Calculated properties

We ran HSE06 on N on the B site (NB) in boron nitride in F-43m, #216 (charge +1, spin 1/2, about C3v symmetry, nucleus: B with 4 N at 1.54 to 1.63 Å, 3.12 Å from the atom with the most spin, mean of 6 alike) (remark: in a test radical the isotropic part was over 25% off the all-electron value) and found that its isotropic ¹¹B hyperfine coupling a is 0.71 MHz and its axial ¹¹B hyperfine coupling b (A∥ = a + 2b) is 0.84 MHz.